DFT results

| crystal | space group | case | experiment | theory | result |
|---|---|---|---|---|---|
| Sr3AuPO2 | P4mm, #99 | - | - | r2SCAN | density 5.08 g/cm³; energy above competing phases 223 meV/atom; cohesive energy 4.48 eV/atom |
| Cu2GaGe | P21, #4 | - | - | r2SCAN | density 7.54 g/cm³; energy above competing phases 171 meV/atom; cohesive energy 3.54 eV/atom; states at Fermi level 0.25 per eV per atom |
| BiNi2TiO6 | R3, #146 | - | - | r2SCAN+U+rVV10 | density 7.03 g/cm³; energy above competing phases 50 meV/atom |
| Rb4Ag4BrF15 | Cm, #8 | - | - | r2SCAN | density 4.14 g/cm³; energy above competing phases 57 meV/atom; cohesive energy 3.03 eV/atom |
| ZnAlPO | C2/c, #15 | - | - | r2SCAN+rVV10 | density 3.54 g/cm³; energy above competing phases 76 meV/atom; cohesive energy 4.51 eV/atom |
| RbLiHfTeO6 | R3, #146 | - | - | r2SCAN+rVV10 | density 6.49 g/cm³; energy above competing phases 103 meV/atom; cohesive energy 5.11 eV/atom |
| Ba3HfO5 | Immm | - | - | r2SCAN | density 6.90 g/cm³; energy above competing phases 58 meV/atom; cohesive energy 6.18 eV/atom |
| Ni3In2Bi5 | I4/mmm, #139 | - | - | r2SCAN+rVV10 | density 10.57 g/cm³; energy above competing phases 222 meV/atom; cohesive energy 3.14 eV/atom; states at Fermi level 0.40 per eV per atom |
| ZnPtCrO3 | P3m1, #156 | - | - | r2SCAN+U | density 8.74 g/cm³; energy above competing phases 82 meV/atom; states at Fermi level 0.08 per eV per atom |
| PbPd2TiO5 | P21/c, #14 | - | - | r2SCAN | density 7.75 g/cm³; cohesive energy 4.95 eV/atom |
| LaTaTcO6 | P1, #1 | - | - | r2SCAN | density 7.10 g/cm³; energy above competing phases 97 meV/atom; cohesive energy 6.72 eV/atom |
| BeAl2SiN4 | Pc | - | - | r2SCAN | density 3.27 g/cm³; energy above competing phases 19 meV/atom; cohesive energy 5.85 eV/atom |
| BeO | F-43m, #216 | - | BeO (P63mc): density 3000 kg/m³ (300 K), cohesive energy 1172 kJ/mol (heats of formation) | r2SCAN | density 3.04 g/cm³; energy above competing phases 7 meV/atom; cohesive energy 6.29 eV/atom |
| Ta2Se5 | Pm | - | - | r2SCAN+rVV10 | density 7.48 g/cm³; energy above competing phases 22 meV/atom; cohesive energy 5.13 eV/atom; states at Fermi level 0.14 per eV per atom |
| Au2RuTe3 | Pca21, #29 | - | - | r2SCAN+rVV10 | density 10.93 g/cm³; energy above competing phases 158 meV/atom; cohesive energy 3.71 eV/atom; states at Fermi level 0.16 per eV per atom |
| Co3Fe7SbO16 | P63mc, #186 | - | - | r2SCAN+U | density 5.30 g/cm³; energy above competing phases 33 meV/atom |
| CuFeO2 | I41cd, #110 | - | CuFeO2 (delafossite, R-3m): density 5.41 g/cm³ | r2SCAN+U | density 4.17 g/cm³; energy above competing phases 194 meV/atom |
| Ti4In3B2 | Pmmm | - | - | r2SCAN | density 6.52 g/cm³; energy above competing phases 71 meV/atom; cohesive energy 4.75 eV/atom; states at Fermi level 0.36 per eV per atom |
| NiTi2V2N3 | Cmcm, #63 | - | - | r2SCAN | density 6.19 g/cm³; energy above competing phases 77 meV/atom; cohesive energy 6.03 eV/atom; states at Fermi level 0.53 per eV per atom |
| BiNbO4 | Cc, #9 | - | BiNbO4 (phase not stated): density 7.297 g/cm³ (from XRD lattice parameters) | r2SCAN | density 5.44 g/cm³; energy above competing phases 105 meV/atom; cohesive energy 5.54 eV/atom |
| AuO | C2/m, #12 | spin polarisation off | - | r2SCAN+rVV10 | density 11.86 g/cm³; cohesive energy 3.41 eV/atom |
| Ta2PtSn3 | P4/mmm, #123 | - | - | r2SCAN | density 11.59 g/cm³; energy above competing phases 763 meV/atom; cohesive energy 4.76 eV/atom |
| Ba5Pb2Te4 | R-3m, #166 | - | - | r2SCAN | density 5.75 g/cm³; energy above competing phases 5 meV/atom; cohesive energy 3.97 eV/atom; states at Fermi level 0.04 per eV per atom |
| YCuTeS | P3m1, #156 | - | - | r2SCAN+rVV10 | density 5.36 g/cm³; energy above competing phases 58 meV/atom; cohesive energy 4.84 eV/atom |